Crystal & Space group & System & Functional & Remark & Result \\
\hline
hydroxylated (101) face of α-cristobalite SiO₂ with 4.9 OH nm⁻² present as single silanols & - & gain peak (mostly the symmetric C-H stretch of CH3 bonded to N) in the infrared difference spectrum (after less before, reacting groups only, field normal to the surface, 20 cm-1 line width) of the step Zn-O-H* + Hf(NMe2)4 → Zn-O-Hf(NMe2)3* + HNMe2 (earlier: ZnMe2 binds at O-H and loses Me as CH4, then H2O replaces the grafted group's Me with OH, releasing CH4), lateral cell size 1.6 nm² & r2SCAN+rVV10 & such values missed their lab check in r2SCAN+rVV10; the product may have lower forms & ν̃_harm 2940 cm^-1 \\
hydroxylated α-Al₂O₃(0001) (15.3 bridging OH/nm²) & - & band of the symmetric Al-O stretch of OH bonded to two Al (one mode per cell) at the reacting site after the step O-H* + (O)2HfCl2* → (O)3HfCl* + HCl (earlier: HfCl4 binds at O-H and loses Cl as HCl, then the grafted group loses Cl as HCl to another O-H), lateral cell size 1.4 nm² & DFT-PBEsol & such values missed their lab check in r2SCAN+rVV10; the product may have lower forms; less sure, as it couples to atoms that were held & ν̃_harm 633 cm^-1 \\
wurtzite GaN & P63mc & Li on Ga's site next to Si on Ga's site, charge 0, Cs symmetry, local vibrational mode: the 6th highest of 11, in a phonon gap & DFT-r2SCAN & its lab check passed, but had no case like this & ν_harm 438 cm^-1; harmonic frequency with the defect's ²⁸Si replaced by ³⁰Si 436 cm^-1; harmonic vibrational wavenumber after ⁷Li → ⁶Li substitution of the defect Li atom 447 cm^-1 \\
HZO (HfZrO₄) & Pc & Sc_Hf–Si_Hf center, polar orthorhombic phase, Hf and Zr in alternate (001) planes, charge -1, C1 symmetry, local vibrational mode: the 2nd highest of 3, mainly a stretch of O-Si & DFT-r2SCAN & its lab check passed, but had no case like this; the structure may be metastable in r2SCAN & ν_harm 874 cm^-1; harmonic frequency with the defect's ²⁸Si replaced by ³⁰Si 867 cm^-1; harmonic vibrational frequency with ¹⁸O substituted for ¹⁶O at an O site 1.65 Å from the defect Si atom 846 cm^-1 \\
zinc-blende gallium arsenide & F4̄3m & Si_Ga–Zn_Ga center, charge 0, Cs symmetry, local vibrational mode: the 3rd highest of 3 & HSE06 at r2SCAN's lattice & - & harmonic wavenumber for a supercell of 64 lattice sites with single-k-point sampling 382 cm^-1 \\
wurtzite zinc oxide & P6₃mc & Si_Zn–Sn_Zn center, charge +2, Cs symmetry, local vibrational mode: the 3rd highest of 6 & HSE06 at r2SCAN's lattice & its lab check passed, but had no case like this & ν_harm 829 cm^-1 \\
zinc-blende AlAs & F-43m & C on As's site next to a vacancy of As, charge 0, Cs symmetry, local vibrational mode: the highest of 11 found about its light atoms, mainly a stretch of Al-C & DFT-r2SCAN & the defect has a further local mode, which wasn't calculated & ν_harm 683 cm^-1; harmonic wavenumber for a supercell of 64 lattice sites with single-k-point sampling 694 cm^-1; harmonic vibrational wavenumber after ¹²C → ¹³C isotopic substitution of the defect's C 661 cm^-1 \\
amorphous InGaZnO₄ slab bearing 6.9 OH per square nanometer of surface & - & band of the Al-O stretch of OH bonded to Al and In (mixed with the Al-O stretch of O bonded to Al and two Zn; one mode per cell) at the reacting site after the step O-H* + O-AlCl2* → (O)2AlCl* + HCl (earlier: AlCl3 monomer binds at O-H and loses Cl as HCl), lateral cell size 1.2 nm² & r2SCAN+rVV10 & such values missed their lab check in r2SCAN+rVV10; one small patch, and a learned potential made the glass; other bonds also changed, which the equation doesn't show; the product may have lower forms & ν̃_harm 710 cm^-1; harmonic freq. (deuterated, H → D) 705 cm^-1 \\
Al(111) with no preadsorbed species & - & band of the antisymmetric Al-O stretch of O bonded to three Al (mixed with the Al-O stretch of O bonded to Al and Mo; the higher in wavenumber of 2 such; one mode per cell) at the reacting site after the step MoO2Cl2 → MoOCl2* + O*, lateral cell size 1.1 nm² & DFT-PBEsol & such values missed their lab check in r2SCAN+rVV10; the product may have lower forms & ν̃_harm 592 cm^-1 \\
hexagonal La2O3 & P-3m1 & Hf on La's site next to N on O's site, charge +3, at a 4-fold site of O, C1 symmetry, local vibrational mode: the only one found about its light atoms, mainly a stretch of O-N & RPBE at r2SCAN's lattice & its lab check passed, but had no case like this & ν_harm 1031 cm^-1 \\
Si(100)-2×1 saturated with one OH and one H per dimer (OH groups aligned on one side of the row) & - & band of the antisymmetric Mo-O stretch of O bonded to Mo (one mode per cell) at the reacting site after the step O-H* + O-MoO2Cl* → (O)2MoO2* + HCl (earlier: MoO2Cl2 binds at O-H and loses Cl as HCl), lateral cell size 1.2 nm² & r2SCAN+rVV10 & the product may have lower forms & ν̃_harm 973 cm^-1; harmonic freq. (deuterated, H → D) 973 cm^-1 \\
anatase TiO₂(001) with a terminal OH density of 4.7 nm⁻² & - & band of the O-H stretch of hydrogen-bonded OH bonded to Ti (the higher in wavenumber of 2 such; one mode per cell), lateral cell size 1.3 nm² & rev-vdW-DF2 & such values missed their lab check in r2SCAN+rVV10; the real surface's full reconstruction is left out & ν̃_harm 2925 cm^-1 \\
2H-molybdenum disulfide & - & C_S–C_S center, 2H polytype, at the measured lattice, charge 0, D3h symmetry, local vibrational mode: the 3rd highest of 5, shared by the defect's C and C, 2-fold degenerate & DFT-r2SCAN & - & ν_harm 628 cm^-1; harmonic vibrational frequency ω calculated with the smaller number of displacements used for comparing DFT functionals 630 cm^-1; harmonic LVM frequency ω of the doubly ¹³C-labeled defect (both ¹²C replaced) 604 cm^-1 \\
CuAu-I ordered GaInAs₂ & - & Si_In–V_In center, In and Ga in alternate (001) planes (the real alloy is mostly random), charge -2, Cs symmetry, local vibrational mode: the highest of 3 & DFT-r2SCAN & - & ν_harm 360 cm^-1; harmonic wavenumber for a supercell of 64 lattice sites with single-k-point sampling 370 cm^-1; harmonic frequency with the defect's ²⁸Si replaced by ³⁰Si 350 cm^-1 \\
HfO₂(1̄11) (monoclinic, hydroxylated, terminal OH 2.3/nm², bridging OH 2.3/nm²) & - & band of the antisymmetric In-C stretch of CH3 bonded to In (one mode per cell) at the reacting site after the step O-H* + InMe3 → O-InMe2* + CH4, lateral cell size 1.3 nm² & DFT-PBEsol & such values missed their lab check in r2SCAN+rVV10; another conformer than in r2SCAN+rVV10; noisy force constants; the product may have lower forms & ν̃_harm 519 cm^-1 \\
Co(0001) with no preadsorbed species & - & band of the Co-C stretch of CH bonded to two C and Co (mixed with the motion of the slab's own bonds; one mode per cell) at the reacting site after the step aniline → NHPh* + H* (aniline dissociates at a bond to H), lateral cell size 0.8 nm² & r2SCAN+rVV10 & such values missed their lab check in r2SCAN+rVV10; the product may have lower forms & ν̃_harm 311 cm^-1; harmonic freq. (deuterated, H → D) 305 cm^-1 \\